Computed values

Crystal & Symmetry & Case & Functional & Result \\
\hline
Ti2TaRh & P4/mmm & - & DFT-PBEsol & density of states within about 0.2 eV of the Fermi level 0.942 states/eV per atom; mean Fermi velocity 3.434 10⁵ m/s; shear modulus (Hill average) 53.74 GPa; Young's modulus (Hill average) 146.7 GPa; elastic constant C11 227.3 GPa; elastic constant C12 199.0 GPa \\
Cd2Si2P3Sb & C2, No. 5 & - & DFT-r2SCAN & lattice constant a 12.18 Å; lattice constant b 5.809 Å; lattice constant c 5.922 Å; density 4.425 g/cm³; mean distance to the nearest neighbour 2.372 Å; β of the conventional cell 117.4 ° \\
MgGeN2 & R3m & +0.5% uniaxial strain along [0001] & DFT-PBEsol & volume 12.0 Å³ per atom \\
Rb2SeCl4IBr & I4mm, No. 107 & strained +1.5% in shear between [100] and [001] & r²SCAN+D3(BJ)-ATM & mean electronic relative permittivity 3.832; long-wavelength refractive index (mean over directions) 1.958 \\